crystal	system	theory	remark	result
5-layer stack of H-MoTe2 in AbA BcB CaC AbA CaC stacking	sites lettered from the bottom, anions in capitals	optB86b-vdW	not checked against measurements; sensitive to the choice of valence shells	spacing between the facing atomic planes of layers 1 and 2 (from the bottom) 3.443 Å; spacing between the facing atomic planes of layers 2 and 3 (from the bottom) 3.445 Å; spacing between the facing atomic planes of layers 3 and 4 (from the bottom) 3.446 Å; spacing between the facing atomic planes of layers 4 and 5 (from the bottom) 3.446 Å
a 4-layer stack of GaSe in AbbA BccB CbbC BccB stacking	sites lettered from the bottom, anions in capitals	rev-vdW-DF2	not checked against measurements; sensitive to the choice of valence shells	spacing between the facing atomic planes of layers 1 and 2 (from the bottom) 3.213 Å; spacing between the facing atomic planes of layers 2 and 3 (from the bottom) 3.251 Å; spacing between the facing atomic planes of layers 3 and 4 (from the bottom) 3.259 Å
WS2 (6L, AbA-BcB-AbA-BcB-CaC-AbA)	sites lettered from the bottom, anions in capitals	r2SCAN+rVV10	-	spacing between the facing atomic planes of layers 1 and 2 (from the bottom) 3.131 Å; spacing between the facing atomic planes of layers 2 and 3 (from the bottom) 3.120 Å; spacing between the facing atomic planes of layers 3 and 4 (from the bottom) 3.118 Å; spacing between the facing atomic planes of layers 4 and 5 (from the bottom) 3.119 Å; spacing between the facing atomic planes of layers 5 and 6 (from the bottom) 3.131 Å